First-principles data

Pt3Zn3SnSb [No. 25], +0.75% biaxial strain parallel to (100) by DFT-LDA → DOS within ~0.2 eV of EF 0.292 states/eV per atom
LiMg2Pt [No. 225], +2% biaxial strain parallel to (111) by PET-OMAD-S (machine-learned potential) → V/N 16.6 Å³/atom
Y2HfTiO7 [No. 8] by r²SCAN → theoretical band gap 3.18 eV
Ge5SSeTe3 [No. 8], under uniaxial strain of +3% in the [010] direction by DFT-LDA → hole effective mass (harmonic mean over directions) 0.226 m_e, strain energy per atom 5.487 meV atom⁻¹, uniaxial stress (tension positive) 2.474 GPa